formula  space group  case  functional  remark  result
unsupported (010) nanosheet comprising 2 cationic layers of orthorhombic Pca21-Hf0.5Zr0.5O2  -  polar axis: c, ordering: alternate Hf and Zr planes, adsorbates: none  r2SCAN+rVV10  not checked against measurements; it may have no barrier to the lower form; only metastable  surface energy (mean of both faces) 2.04 J/m²; energy above the lowest structure found for this film 354 meV per cation
free-standing slab model of the (100) surface of polar orthorhombic Pmn2_1 HfO2 containing 8 cation layers  -  Miller indices referred to a 3.4 × 5.1 × 3.8 Å cell, 3 H2O adsorbed per 39 Å² surface cell on each side  PBEsol on r2SCAN+rVV10 geometries  the same calculation in r2SCAN+rVV10 missed its lab check  surface energy (mean of both faces, relative to the crystal and free H2O at 0 K) -0.14 J/m²; energy change from the bare film (per H2O taken up, negative if favorable) -1.600 eV
titanium(III) nitride (TiN)  Fm-3m, no. 225  (375) face, unreconstructed, vicinal to Ti-terminated (111), lowest-energy step-edge termination (PBEsol, midway chemical potentials), least-coordinated atom Ti with 3 neighbours, 1 excess N atom per period relative to bulk and terraces  LDA on rescaled PBEsol geometries  not checked against measurements  surface energy (chemical potentials midway between the pure elements' limits) 3.65 J/m²